Computed values

Formula & Space group & System & Theory & Remark & Result & measured \\
\hline
monoclinic Ga₄AlIn₃As₈ & Pm & - & r2SCAN & - & directionally averaged hole effective mass (harmonic mean) 0.126 m_e & - \\
rhombohedral BiNbLi₂O₆ & R3 & neutral Li vacancy defect (site 2 of 2), supercell of 40 atoms & vdW-DF & - & net spin magnetization integrated over the cell 1 Bohr magnetons; highest spin moment of any atom 0.194 Bohr magnetons & - \\
CrSi2-type TaGe₂(0001) & - & film 9.0 angstroms in thickness & r2SCAN & - & E_vac − EF 4.38 eV & - \\
ilmenite-type TaLiO₃ & - & - & PBEsol & - & directionally averaged hole effective mass (harmonic mean) 1.710 m_e; maximum phonon frequency at Γ (simulation cell) 776.5 cm^-1 & - \\
orthorhombic Zr₂LaNaO₆ & Imm2 & - & PBEsol & - & mean atomic volume 13.4 Å³ per atom & - \\
wurtzite AlAs(112̄0) & P6₃mc & film 6.1 angstroms in thickness & PBEsol & - & ionisation energy 5.48 eV & AlAs (F-43m): ionisation energy = 6 eV \\
tetragonal Ag₂BrCl & P4/mmm & - & PBE & - & maximum phonon frequency at Γ (simulation cell) 141.8 cm^-1; enthalpy of mixing ΔH_mix from the Fm3̄m end members AgBr and AgCl 4.332 meV per atom & - \\
hexagonal HfSi(101̄0) & P6₃/mmc & film 12.9 angstroms in thickness & WC & - & density of states within about 0.2 eV of the Fermi energy 0.264 states/eV per atom & - \\
Ti2HfCN2 & Immm & Bi substituting for Ti, under -0.8% of biaxial strain in the (100) plane (on the ordered crystal's own axes), 25% Bi & PBEsol & - & density of states within about 0.4 eV of the Fermi energy 0.333 states/eV per atom & - \\
monoclinic As₂Te₃ & - & - & BLYP & - & calculated minimum direct band gap 0.634 eV & band gap = 1.0 eV (monoclinic, 0 K) \\
trigonal NbTaSSe₃ & P3m1 & Lu at the Ta position, 1/4 substitution & PBE+D3(BJ) & - & lattice constant a 3.445 Å; c-axis lattice parameter 12.07 Å; mean dopant-site bond length (CN = 6) 2.703 Å; relative change in volume per atom 2.760 % & - \\
Al2PSb & P-4m2 & neutral P vacancy, 32-atom cell, from the pure elements & PBEsol & - & E_form 3.53 eV & - \\
orthorhombic ZnCdMg₂O₄ & Pmm2 & - & MACE-MPA-0 (machine-learned potential) & doubtful: the cell and its end members may not have kept one structure & enthalpy of mixing ΔH_mix from the Pmmm end members Mg₃ZnO₄ and Cd₃ZnO₄ 49.58 meV per atom & - \\
BN & - & two-dimensional (2D) nanosheet & PBE & - & ionisation energy 5.75 eV & - \\
trigonal VZr₂N₃(101̄0) & P3̄m1 & film 8.1 angstroms in thickness & LDA & doubtful: it includes the strain energy of another functional's geometry & surface energy γ 2.83 J m-2 & - \\
chalcopyrite MgSiP₂ & - & - & PBEsol & - & formation energy -0.42 eV per atom & - \\